Simulation summary

Formula; Symmetry; System; experimental value; Functional; Remark; net spin moment [μB per atom]
Sr2NiTeO6; Immm, no. 71; 120° spiral spin structure; -; PBEsol+U; -; 0.00
C4H16Cl4FeN2; P2_1/c, no. 14; at 0.5 gigapascals; -; HSE06+D3(BJ); -; 0.15
mercury lead manganese telluride HgPbMn2Te4; C2/m, no. 12; lattice fixed to that of HgPbZn2Te4; -; r2SCAN; -; 1.14
manganese zirconium oxide MnZrO3; R3c, no. 161; +0.75% isotropic strain within the (0001) plane; -; PBEsol; -; 0.00
Ba2CuSi2O7; P-42_1m, no. 113; at 6 gigapascals; -; r2SCAN0; -; 0.08
NiPt intermetallic; P2/m, no. 10; uniaxially strained by +2% along [001]; unstrained NiPt (disordered, Fm-3m): saturation moment per atom 0.25 μB (disordered, vibrating sample magnetometer); vdW-DF2; -; 0.45
TiNbCo4 intermetallic; Pmma, no. 51; -; -; r2SCAN; doubtful; 0.89
MgMn3Se2Te2; P3m1, no. 156; -; -; PBEsol+SOC; -; 1.87
Fe2CoCuB4; Imm2; -2.4% uniaxial strain along [100], other dimensions held; -; r2SCAN; -; 0.26
CaMgCo4 intermetallic; F-43m, no. 216; uniaxially strained by -0.75% along [001]; -; PBEsol; -; 0.92
lithium manganese chloride Li2MnCl4; I-42m, no. 121; +2.4% isotropic strain within the (001) plane; -; WC; -; 0.71
uranium cobalt phosphide UCoP2; P4/nmm, no. 129; -; -; HSE06; -; 0.74